4H-SiC, Na at the C position, 4H polytype, hexagonal C site, charge state +3, Na relaxed off-center, resembling a vacancy-interstitial pair; PBEsol (remark: from a small supercell, whose images affect the defect strongly; rough, as a distortion around the defect is nearly unstable); stretching force constant between Na and Si (the nearest Si among the neighbors of Na and of its starting site) 8.4 eV/Å²; stretching force constant between Na and C (the 2 nearest C among the neighbors of Na and of its starting site) 2.6 eV/Å²; stretching force constant between Na and Si (the 2nd to 3rd nearest Si among the neighbors of Na and of its starting site) 7.0 eV/Å²; stretching force constant between Na and C (the 3rd to 4th nearest C among the neighbors of Na and of its starting site) 1.2 eV/Å²; stretching force constant between Na and Si (the 4th nearest Si among the neighbors of Na and of its starting site) 1.0 eV/Å²